{"formula": "tetragonal TaHfC2", "sg": "P-4m2", "case": "-2% equibiaxial strain in (100)", "xc": "DFT (PBEsol)", "lattice constant c [Å]": 4.816, "density [g/cm³]": 11.12, "mean distance to the nearest neighbour [Å]": 2.080, "shortest distance from Ta to its first shell of neighbours [Å]": 2.055, "longest distance from Ta to its first shell of neighbours [Å]": 2.072, "strain normal to the (100) plane [%]": 2.152, "experiment": "unstrained Ta0.5Hf0.5C (alloy, rock salt, Fm-3m): density = 13.6 g/cm³ (X-ray diffraction)"}
{"formula": "La2ScAlO6", "sg": "I4/m", "case": "+1% biaxial strain in the (100) plane", "xc": "DFT (PBEsol)", "lattice constant c [Å]": 7.931, "density [g/cm³]": 6.169, "mean distance to the nearest neighbour [Å]": 2.040, "shortest distance from Sc to its first shell of neighbours [Å]": 2.060, "longest distance from Sc to its first shell of neighbours [Å]": 2.078, "strain normal to the (100) plane [%]": -0.754}
{"formula": "trigonal BiAuSe2", "sg": "P3m1", "case": "P = 8 GPa", "xc": "DFT (PBEsol)", "remark": "doubtful", "lattice constant c [Å]": 7.424}
{"formula": "rhombohedral HfGe4SiN8", "sg": "R3m", "case": "+0.8% equibiaxial strain in (10-10)", "xc": "DFT (r2SCAN)", "lattice constant c [Å]": 14.43, "density [g/cm³]": 6.973, "mean distance to the nearest neighbour [Å]": 1.935, "shortest distance from N to its first shell of neighbours [Å]": 1.888, "longest distance from N to its first shell of neighbours [Å]": 2.055, "strain normal to the (10-10) plane [%]": -0.548}
{"formula": "AlV2C MAX phase", "sg": "P63/mmc", "case": "uniaxial [11-20] strain of +1.2%", "xc": "DFT (r2SCAN)", "lattice constant c [Å]": 13.08, "density [g/cm³]": 4.911, "mean distance to the nearest neighbour [Å]": 2.187, "shortest distance from Al to its first shell of neighbours [Å]": 2.722, "longest distance from Al to its first shell of neighbours [Å]": 2.921, "mean transverse strain [%]": -0.258, "experiment": "unstrained AlV2C (MAX phase, P63/mmc): a = 2.91, c = 13.1 Å (single crystal); unstrained AlV2C (P63/mmc): density = 4.81 g/cm³ (polycrystal)"}
{"formula": "orthorhombic MgSiO3", "sg": "Pmn21", "case": "P = 2 GPa", "xc": "DFT (r2SCAN)", "remark": "doubtful", "lattice constant c [Å]": 9.593}
{"formula": "AgAl", "sg": "R-3m", "case": "-1% uniaxial strain along [1-100]", "xc": "DFT (PBEsol)", "lattice constant c [Å]": 13.19, "density [g/cm³]": 6.917, "mean distance to the nearest neighbour [Å]": 2.752, "shortest distance from Ag to its first shell of neighbours [Å]": 2.752, "longest distance from Ag to its first shell of neighbours [Å]": 2.946, "mean transverse strain [%]": 0.521}
{"formula": "KAg2NbS4", "sg": "I-42m", "xc": "DFT (PBE)", "remark": "doubtful", "lattice constant c [Å]": 9.442}
{"formula": "hexagonal LuH3O3", "sg": "P63", "case": "-1.5% equibiaxial strain in (11-20)", "xc": "DFT (PBEsol)", "lattice constant c [Å]": 3.369, "density [g/cm³]": 6.785, "mean distance to the nearest neighbour [Å]": 1.169, "shortest distance from Lu to its first shell of neighbours [Å]": 2.297, "longest distance from Lu to its first shell of neighbours [Å]": 2.776, "strain normal to the (11-20) plane [%]": 1.819}
{"formula": "trigonal ordered GaTe0.5Se0.5", "sg": "P3m1", "case": "uniaxial [11-20] strain of -0.8%", "xc": "PBE+D3(BJ)", "lattice constant c [Å]": 32.47, "density [g/cm³]": 5.306, "mean distance to the nearest neighbour [Å]": 2.514, "shortest distance from Ga to its first shell of neighbours [Å]": 2.438, "longest distance from Ga to its first shell of neighbours [Å]": 2.642, "mean transverse strain [%]": 0.186}
{"formula": "tetragonal ordered Sc0.5Al0.5N", "sg": "P4/mmm", "case": "+2.4% equibiaxial strain in (100)", "xc": "DFT (PBEsol)", "lattice constant c [Å]": 4.418, "density [g/cm³]": 4.013, "mean distance to the nearest neighbour [Å]": 2.164, "shortest distance from Al to its first shell of neighbours [Å]": 2.164, "longest distance from Al to its first shell of neighbours [Å]": 2.209, "strain normal to the (100) plane [%]": -0.875}
{"formula": "rhombohedral NiCo2RuSi4", "sg": "R-3m", "case": "uniaxial [11-20] strain of -2.4%", "xc": "DFT (PBE)", "lattice constant c [Å]": 19.92, "density [g/cm³]": 7.119, "mean distance to the nearest neighbour [Å]": 2.401, "shortest distance from Si to its first shell of neighbours [Å]": 2.378, "longest distance from Si to its first shell of neighbours [Å]": 2.987, "mean transverse strain [%]": 0.958}